Calculated properties

Q: What does r²SCAN give for Cs3ReF8 (I4/mmm, tetragonal) (remark: the magnetic order is undecided)?
A: The net magnetic moment μ is 0.2 μB/atom.

Q: What does r2SCAN+rVV10 give for SiBAsO6 (P1, triclinic)?
A: The net magnetic moment μ is 0.0 μB/atom.